Computed values

Task: estimate the HSE06 result for an O vacancy paired with a C-on-O substitution in baddeleyite (zirconium dioxide) (charge -1, spin 1/2, on the O site with 4 Zr at a mean 2.21 Å and the O site with 3 Zr at a mean 2.09 Å, about C1 symmetry, nucleus: Zr with 6 O at 2.04 to 2.28 Å, with the most spin) (remark: hardly checked against measurements for such a metal; much of the isotropic part may be the PAW potential's error; the isotropic part is numerically unsure by about 3 MHz; the orbital term is left out, and may be large; the isotropic part lacks core polarization).
Answer: A(⁹¹Zr) principal value (smallest in magnitude) -78.7 MHz, ⁹¹Zr principal hyperfine coupling constant of intermediate magnitude -90.4 MHz and ⁹¹Zr principal hyperfine coupling constant of largest magnitude -131 MHz

Q: What does HSE06 give for a Ti-on-Hf substitution in monoclinic HfZrO4 (HZO) [Pc, No. 7] (polar orthorhombic phase, Hf and Zr in alternate (001) planes, charge -2, spin 1, about C1 symmetry, nucleus: Zr with 7 O at 2.05 to 2.34 Å, 3.38 Å from the atom with the most spin) (remark: hardly checked against measurements for such a metal; the isotropic part is numerically unsure by about 3 MHz; the isotropic part lacks core polarization)?
A: The A(⁹¹Zr) principal value (smallest in magnitude) is 1.08 MHz, the ⁹¹Zr principal hyperfine coupling constant of intermediate magnitude is 1.59 MHz and the ⁹¹Zr principal hyperfine coupling constant of largest magnitude is 1.81 MHz.